Simulation summary

Within r²SCAN+rVV10 with HSE06 band edges, the tantalum disilicide (10$\bar{1}$0) [P6$_{4}$22]/lithium hexafluorozirconate (10$\bar{1}$1) [P$\bar{3}$1m] interface (remark: this method failed a lab check: a barrier's change between two metals on one substrate) is found to have an n-type Schottky barrier of 0.89 eV and a p-type Schottky barrier of 8.10 eV.
Within r²SCAN+rVV10 with HSE06 band edges, a silver(001)/cuprite-type cuprous oxide (111) stack is found to have an n-type Schottky barrier of 0.89 eV.
Within r²SCAN+rVV10 with HSE06 band edges, P-3m1 Ta2C(0001) on Fm-3m Be2C(111) (remark: this method failed a lab check: a barrier's change between two metals on one substrate) is found to have an n-type Schottky barrier of 1.23 eV and a p-type Schottky barrier of 0.68 eV.
Within r²SCAN with HSE06 band edges, LaPt5 on AlAs(110) (remark: this method failed its lab check) is found to have an n-type Schottky barrier of 0.89 eV and a p-type Schottky barrier of 1.11 eV.
Within r²SCAN+rVV10 with HSE06 band edges, a ruthenium aluminide (110)/zircon-type zirconium silicate (100) stack is found to have an n-type Schottky barrier of 1.98 eV.
Within r²SCAN+rVV10 with HSE06 band edges, Na(110) on BaO(001) (rock salt structure) is found to have an n-type Schottky barrier of 0.94 eV.
Within r²SCAN with HSE06 band edges, silicon(111) contacted by hafnium disilicide, with interfacial Au (remark: this method failed its lab check) is found to have an n-type Schottky barrier of 0.60 eV and a p-type Schottky barrier of 0.52 eV.
the trivanadium silicide (110) [Pm$\bar{3}$n]/silver gallium selenide (110) [I$\bar{4}$2d] interface was studied in r²SCAN+rVV10 with HSE06 band edges (remark: this method failed a lab check: a barrier's change between two metals on one substrate), where its n-type Schottky barrier equals 0.42 eV and its p-type Schottky barrier equals 0.97 eV.